First-principles data

a single Co adatom on Mo(110) with Mg in a quarter of its top layer | r2SCAN+rVV10 (remark: functionals disagree on its spin; the added element's arrangement is assumed) | distance to the nearest Mo atom (at the easiest hop's saddle) 2.29 Å | height above the clean surface's outermost atom (at the easiest hop's saddle) 1.52 Å | Bader charge (at the easiest hop's saddle) -0.32 e | magnitude of its Hirshfeld spin moment (at the easiest hop's saddle) 2.14 μB
surface-hydroxylated α-Al₂O₃(0001) with bridge-bonded OH at an areal density of 15.3 nm⁻², band of the Al-O stretch of OH bonded to two Al and Zn (one mode per cell) at the reacting site after the step O-SiMe3* + ZnEt2 → O-ZnEt* + SiMe3Et (earlier: SiMe3(NMe2) binds at O-H and loses NMe2 as HNMe2), A_cell = 1.4 nm² | PBEsol (remark: such values missed their lab check in r2SCAN+rVV10; another conformer than in r2SCAN+rVV10; the product may have lower forms; less sure, as it couples to atoms that were held) | harmonic wavenumber 644 cm-1
Si, Pt-S pair (Pt_Si–S_Si), charge -1, spin 1/2, about Cs symmetry, nucleus: Si with 4 Si at 2.36 to 2.37 Å, 5.96 Å from the atom with the most spin, mean of 2 alike | HSE06 (remark: this charge is never the stable one) | net spin on the atom (in its Voronoi cell) 0.032 electrons | net s spin on the atom (in its PAW sphere) 0.004 electrons | net p spin on the atom (in its PAW sphere) 0.011 electrons | net d spin on the atom (in its PAW sphere) 0.001 electrons
BN [F-43m], Co on B's site, charge +1, spin 1/2, about Cs symmetry, nucleus: N with 4 B at 1.54 to 1.57 Å, 3.96 Å from the atom with the most spin | DD-PBE0 on HSE06 geometries | isotropic ¹⁴N hyperfine coupling a 4.56 MHz | axial ¹⁴N hyperfine coupling b (A∥ = a + 2b) 1.02 MHz | quadrupole coupling eQVzz/h of ¹⁴N -0.31 MHz | net spin on the atom (in its Voronoi cell) 0.015 electrons
HfZrO4 [Pc], Al on Hf's site next to interstitial H, polar orthorhombic phase, Hf and Zr in alternate (001) planes, charge +1, spin 1/2, about C1 symmetry, nucleus: Zr with 7 O at 2.04 to 2.29 Å, 2.28 Å from the atom with the most spin | HSE06 (remark: a lower, rearranged state exists; the isotropic part is numerically unsure by about 3 MHz; the isotropic part lacks core polarization) | principal ⁹¹Zr hyperfine value (smallest in size) 8.46 MHz | principal ⁹¹Zr hyperfine value (middle in size) 8.97 MHz | principal ⁹¹Zr hyperfine value (largest in size) 9.26 MHz
a P vacancy near the interface of HfO2 on In-terminated InP(001), 8.0 Å into the InP from interface 1, the upper cation-terminated (001) face of InP against HfO2, at a site bonded to 4 In | TASK (remark: one site in one model; a metastable level in HSE06; the same calculation in HSE06 missed its lab check) | transition level above valence band of InP (0/-1) 0.69 eV
fluorinated monoclinic HfO₂(-111) with a surface F density of 18.3 × 10¹⁴ cm⁻², intact adsorbed HF, θ = 0.76 nm⁻² | r2SCAN on r2SCAN+rVV10 geometries (remark: the surface is metastable, as it has a lower form; a bond of the surface opens) | shift of the vacuum level by the adsorbate (relative to the adsorbate-free surface) 0.09 eV
4H-SiC [P6₃mc], Ca atom occupying a Si lattice site, 4H polytype, charge +1, spin 3/2, on the quasi-cubic site of Si, about Cs symmetry, nucleus: Si with 4 C at 1.83 to 1.89 Å, 3.85 Å from the atom with the most spin, mean of 4 alike | HSE06 (remark: a state with opposed spins is lower; the ground state is unsure) | net spin on the atom (in its Voronoi cell) 0.001 electrons | net s spin on the atom (in its PAW sphere) -0.003 electrons | net p spin on the atom (in its PAW sphere) -0.005 electrons | net d spin on the atom (in its PAW sphere) 0.008 electrons